Calculated properties

- Zn₅STe₄ (R3m, No. 160): r²SCAN+D4 (remark: doubtful: it includes the strain energy of another functional's geometry) formation energy -0.6 eV/atom
- NbIr₅ (Cmmm, No. 65): MACE-MPA-0 (machine-learned potential) volume 15 Å³/atom
- orthorhombic antimony selenide, -3% equibiaxial strain in (010), other strain components zero: rVV10 mean in-plane stress, positive in tension -2.180 GPa
- BaSrAsI (R3m, No. 160), biaxial ε∥ = -0.8%, (112̄0) plane: HSE06 calculated smallest direct gap 2.076 eV, energy relative to the unstrained cell 0.820 meV/atom, mean in-plane stress, positive in tension -0.424 GPa
- Ga₄PAs₂Sb (I4̄, No. 82), under uniaxial strain of -3% in the [110] direction, other dimensions fixed: HSE06 calculated band gap 1.1 eV
- ZrPdGe (P6̄2m, No. 189): r2SCAN formation energy -0.9 eV/atom
- Mg2GeSiN4 (I-4): TASK electron effective mass 0.45 m_e
- Al4PAs2Sb (P-42m): PET-OMAD-S (machine-learned potential) shear modulus (Hill average) 34.89 GPa, Young's modulus (Hill average) 88.95 GPa, elastic constant C11 96.97 GPa, elastic constant C12 49.44 GPa, elastic constant C13 50.35 GPa, elastic constant C33 98.01 GPa
- KVBr₄Cl₂ (I4̄m2, No. 119): SCAN (remark: doubtful: it includes the strain energy of another functional's geometry) formation energy -1.3 eV/atom
- FeCo₄Mn (P6/mmm, No. 191): r2SCAN (remark: doubtful) volume 12 Å³/atom
- TiAg₃ (P6₃/mmc, No. 194), biaxial ε∥ = -2%, (0001) plane: HSE03 (remark: doubtful) volume 17 Å³/atom
- AgGaGeSe₄ (I4̄, No. 82): PET-OMat-S (machine-learned potential) lowest optical phonon at the zone centre (negative if imaginary) 45.89 cm⁻¹, mean lattice thermal conductivity at 300 K 2.135 W/(m K), lattice thermal conductivity across the c axis at 300 K 2.035 W/(m K), lattice thermal conductivity along the c axis at 300 K 2.333 W/(m K), mean lattice thermal conductivity at 300 K with a single isotope of each element 2.150 W/(m K)